Formula & Symmetry & Case & Method & Remark & Result \\
\hline
Cd5Zn2Se2Te5 & No. 160 & +2.4% uniaxial strain along [0001], other dimensions held & Stillinger-Weber (force field) & - & energy relative to the unstrained cell 4.507 meV/atom; uniaxial stress, positive in tension 1.965 GPa \\
ReAu3Cu & No. 15 & -3% biaxial strain in the (100) plane, other dimensions held & GGA-PBEsol & doubtful & energy relative to the unstrained cell 43.87 meV/atom \\
15R-ZnS & - & +2.25% shear strain between [1-100] and [11-20] & MACE-MPA-0 (machine-learned potential) & - & energy relative to the unstrained cell 0.954 meV/atom; shear stress 0.673 GPa \\
Y5Ge2O12 & C2/m & -3.6% uniaxial strain along [100] & MACE-MPA-0 (machine-learned potential) & - & energy relative to the unstrained cell 9.700 meV/atom; uniaxial stress, positive in tension -6.434 GPa \\
Cd4ZnHgSe5Te & No. 8 & -3% uniaxial strain along [001] & PET-OMat-S (machine-learned potential) & - & energy relative to the unstrained cell 3.216 meV/atom; uniaxial stress, positive in tension -1.121 GPa \\
Mg6Pd2AlGa & No. 25 & -0.5% uniaxial strain along [010] & HSE06 hybrid DFT & doubtful & energy relative to the unstrained cell 0.197 meV/atom \\
AlAu3O6 & C2/m & +0.5% uniaxial strain along [010] & GGA-PBEsol & - & energy relative to the unstrained cell 0.168 meV/atom; uniaxial stress, positive in tension 1.028 GPa \\
NbIrCo2 & No. 38 & -1% uniaxial strain along [010] & SevenNet-0 (machine-learned potential) & - & energy relative to the unstrained cell 0.693 meV/atom; uniaxial stress, positive in tension -1.643 GPa \\
LaCuAg3Si2 & No. 38 & +3% biaxial strain in the (001) plane & GGA-PBEsol & doubtful & energy relative to the unstrained cell 10.35 meV/atom \\
Ti3InN & No. 221 & -2.4% biaxial strain in the (111) plane & r2SCAN meta-GGA & - & energy relative to the unstrained cell 7.569 meV/atom; mean in-plane stress, positive in tension -4.314 GPa \\
Ba2Pd6GaAs & No. 166 & -1.5% uniaxial strain along [0001], other dimensions held & r2SCAN+rVV10 & - & energy relative to the unstrained cell 1.908 meV/atom; uniaxial stress, positive in tension -1.866 GPa \\
MgCdZn4Se6 & P3m1 & -1.5% uniaxial strain along [1-100] & PET-OMat-S+D3(BJ) (machine-learned potential) & - & energy relative to the unstrained cell 1.034 meV/atom; uniaxial stress, positive in tension -0.906 GPa \\
Zr2Ti2CN3 & No. 160 & +2.4% uniaxial strain along [0001], other dimensions held & CHGNet 0.3.0 (machine-learned potential) & - & energy relative to the unstrained cell 5.448 meV/atom; uniaxial stress, positive in tension 6.367 GPa \\
HfZrB & P2/m & +0.8% biaxial strain in the (001) plane & MACE-MPA-0 (machine-learned potential) & - & energy relative to the unstrained cell 1.934 meV/atom; mean in-plane stress, positive in tension 2.319 GPa \\
TaAu5 & No. 123 & +1.5% uniaxial strain along [100], other dimensions held & EAM (force field) & - & energy relative to the unstrained cell 2.641 meV/atom; uniaxial stress, positive in tension 3.144 GPa \\
Nb & Im-3m & +1.6% biaxial strain in the (110) plane & MACE-MPA-0 (machine-learned potential) & - & energy relative to the unstrained cell 0.509 meV/atom; mean in-plane stress, positive in tension 0.408 GPa \\